DFT results

When NaNiHP2O7 (P-1) is calculated with r²SCAN+U, the nearest neighbours (H–O) is 1.05 Å, the nearest neighbours (P–O) is 1.50 Å, the nearest neighbours (Ni–O) is 2.03 Å and the nearest neighbours (Na–O) is 2.36 Å. When C₆H₂₀N₂O₈P₂ (P2₁/c, No. 14) is calculated with r²SCAN+rVV10, the nearest neighbours (H–O) is 1.01 Å, the nearest neighbours (H–N) is 1.03 Å, the nearest neighbours (C–H) is 1.09 Å and the nearest neighbours (P–O) is 1.51 Å. We ran r²SCAN+rVV10 on VFe₂Te₃ (P2₁/m, No. 11) and found that its nearest neighbours (Fe–Fe) is 2.41 Å, its nearest neighbours (Fe–Te) is 2.55 Å and its nearest neighbours (Fe–V) is 2.68 Å. When Mg4Ag3 (R-3) is calculated with r²SCAN, the nearest neighbours (Mg–Ag) is 2.85 Å and the nearest neighbours (Mg–Mg) is 2.89 Å. When C₁₃H₁₁CuN₃O₆ (P1̄, No. 2) is calculated with r²SCAN+rVV10, the nearest neighbours (O–H) is 0.98 Å, the nearest neighbours (C–H) is 1.08 Å, the nearest neighbours (C–O) is 1.23 Å, the nearest neighbours (C–N) is 1.29 Å, the nearest neighbours (C–C) is 1.38 Å and the nearest neighbours (Cu–N) is 1.89 Å. When Bi₃La₆Sb₂Te (C2/m, No. 12) is calculated with r²SCAN+rVV10, the nearest neighbours (La–Sb) is 3.24 Å, the nearest neighbours (La–Bi) is 3.26 Å and the nearest neighbours (La–Te) is 3.30 Å. We ran r²SCAN+rVV10 on Tl2BrCl (P4/mmm) and found that its nearest neighbours (Tl–Br) is 3.25 Å and its nearest neighbours (Tl–Cl) is 3.25 Å. When WFeRuZn (F-43m) is calculated with r²SCAN, the nearest neighbours (Fe–Zn) is 2.60 Å, the nearest neighbours (W–Fe) is 2.60 Å and the nearest neighbours (W–Ru) is 2.60 Å. When InAu₆Y₂ (P3̄m1, No. 164) is calculated with r²SCAN, the nearest neighbours (Au–In) is 2.71 Å and the nearest neighbours (Y–Au) is 3.09 Å. We ran r²SCAN on YCa (P3̄m1, No. 164) and found that its nearest neighbours (Y–Y) is 3.55 Å and its nearest neighbours (Ca–Ca) is 3.74 Å. When ordered Ba₀.₇₅Ca₀.₂₅Pt₂ (R3m, No. 160) is calculated with r²SCAN, the nearest neighbours (Pt–Pt) is 2.74 Å, the nearest neighbours (Ba–Pt) is 3.21 Å and the nearest neighbours (Ca–Pt) is 3.21 Å. When Al₅AuNi₄ (P4/mmm, No. 123) is calculated with r²SCAN, the nearest neighbours (Ni–Al) is 2.47 Å and the nearest neighbours (Au–Al) is 2.78 Å.